Nb₂IrGa₃ (P6₃/mmc, #194)
functional: r2SCAN
electrons per atom (filled shells, Nb 4d): 4.3
band centre from the Fermi level (filled shells, Nb 4d): -2.05 eV
electrons per atom (filled shells, Ir 5d): 8.0
band centre from the Fermi level (filled shells, Ir 5d): -3.32 eV
electrons per atom (filled shells, Ga 4s): 0.9
band centre from the Fermi level (filled shells, Ga 4s): -7.84 eV

Lu₇Ni₂Te₂ (Imm2, #44)
functional: r2SCAN
elastic constant (C11): 119 GPa
elastic constant (C12): 48.9 GPa
elastic constant (C13): 47.0 GPa
elastic constant (C22): 124 GPa
elastic constant (C23): 47.9 GPa
elastic constant (C33): 95.3 GPa

Li₂NpGeSe₄ (P2/m, #10)
functional: r2SCAN
nearest neighbours (Np–Se): 2.78 Å
nearest neighbours (Ge–Se): 2.81 Å
nearest neighbours (Li–Se): 2.83 Å

NbFe₂B₄ (Immm, #71)
functional: r2SCAN
reflectance (450 nm): 48 %
reflectance (550 nm): 52 %
reflectance (633 nm): 53 %
reflectance (650 nm): 53 %

CuNbSe₂ (P2₁/m, #11)
functional: r2SCAN
field gradient Vzz (Cu): 1.98 ×10²¹ V/m²
field gradient's asymmetry (Cu): 0.84
quadrupole coupling size (Cu): 10.5 MHz
highest NQR line (Cu): 5.83 MHz
field gradient Vzz (Nb): -3.13 ×10²¹ V/m²
field gradient's asymmetry (Nb): 0.30

HfTiIrPd (F4̄3m, #216)
functional: r2SCAN
nearest neighbours (Hf–Ir): 2.78 Å
nearest neighbours (Hf–Pd): 2.78 Å
nearest neighbours (Ti–Ir): 2.78 Å

Ba3Nb2O7 (Cmmm)
functional: r²SCAN+rVV10
volume: 15.1 Å³/atom

NaPrCr₂O₈ (I4̄m2, #119)
functional: r2SCAN
remark: 4f levels left out
energy above hull: 0.0 meV/atom
density: 3.84 g/cm³

Hf₂AlN MAX phase (P6₃/mmc, #194)
functional: r2SCAN
unscreened plasma energy of free electrons: 4.44 eV
least unscreened plasma energy over polarisations: 3.91 eV
lowest plasmon: 15.44 eV
sunlight absorbed by an opaque piece: 47 %
daylight through a 10 nm film: 27 %
width of hyperbolic range: 0.00 eV

Mn₂Rh₅ZnB₂ (P4/mbm, #127)
functional: r2SCAN
mean Bader charge (Mn): 0.97 e
mean Bader charge (Rh): -0.48 e
mean Bader charge (Zn): 0.32 e
mean Bader charge (B): 0.07 e

RbUSe₂ (P6₃/mmc, #194)
functional: r²SCAN+rVV10
sizes of spin moments (with spin-orbit coupling, U): 2.52 μB
net spin moment (with spin-orbit coupling): 2.89 μB per formula unit

PdS2O7 (P21/c)
functional: r2SCAN
electron effective mass: 34.00 m_e

Cm(NO₃)(SO₄)·3H₂O (P2₁/m, #11)
functional: r²SCAN+rVV10 shifted to the HSE06 gap
refractive index at 589 nm (at 25° from a): 1.57
refractive index at 589 nm (along b): 1.69
refractive index at 589 nm (at 22° from c): 1.70

AuRuTe₄ (P2/m, #10)
functional: r²SCAN+rVV10
states at Fermi level with spin-orbit coupling: 0.38 per eV per atom

GaSn₂ (R3̄m, #166)
functional: r2SCAN
field gradient Vzz (Ga): -6.83 ×10²¹ V/m²
field gradient's asymmetry (Ga): 0.02
quadrupole coupling size (Ga): 28.3 MHz
highest NQR line (Ga): 14.1 MHz
field gradient Vzz (Sn): -7.83 ×10²¹ V/m²
field gradient's asymmetry (Sn): 0.02

Ca₃GeBr₈ (R3̄m, #166)
functional: r²SCAN+rVV10 shifted to the HSE06 gap
refractive index at 589 nm (across c): 2.02
refractive index at 589 nm (along c): 1.96

Sr₂Cu (C2/m, #12)
functional: r²SCAN+rVV10
resistivity times mean free path along worst axis: 33.1 ×10⁻¹⁶ Ω m²
spin polarisation of current: 3 %

C₂₀H₁₈N₄ (P1̄, #2)
functional: r²SCAN+rVV10
shear modulus: 5.6 GPa
Young's modulus: 14.8 GPa
Poisson ratio: 0.33
density: 1.35 g/cm³
hydrostatic bulk modulus: 12.2 GPa
universal anisotropy index: 4.2

InGaMo₂O₈ (P3̄m1, #164)
functional: r²SCAN+U
electrons per atom (filled shells, In 5s): 1.9
band centre from the valence band top (filled shells, In 5s): -0.79 eV
electrons per atom (filled shells, In 5p): 0.4
band centre from the valence band top (filled shells, In 5p): -3.38 eV
electrons per atom (filled shells, Ga 4s): 0.4
band centre from the valence band top (filled shells, Ga 4s): -7.34 eV

YbLu₂Po₄ (P2/m, #10)
functional: r²SCAN+rVV10
states at the Fermi level: 0.18 per eV per atom

V4O5(AsO4)2 (P1)
functional: r2SCAN
bulk over shear modulus: 1.60
longitudinal sound speed: 6.72 km/s
transverse sound speed: 3.92 km/s
mean sound speed: 4.35 km/s
Debye temperature: 582 K
minimum lattice thermal conductivity: 1.6 W/(m K)

LaCu₂Ga₂ (I4/mmm, #139)
functional: r2SCAN
width of hyperbolic range: 0.00 eV
mean interband ε2 from 800 to 2500 nm: 34

IrBiSb (P2₁/c, #14)
functional: r2SCAN
computed least direct gap with spin-orbit coupling: 0.41 eV

La2Cu2AsO2S (P4mm)
functional: r2SCAN
field gradient Vzz (S): -4.03 ×10²¹ V/m²
field gradient's asymmetry (S): 0.00
quadrupole coupling size (S): 6.77 MHz
highest NQR line (S): 3.38 MHz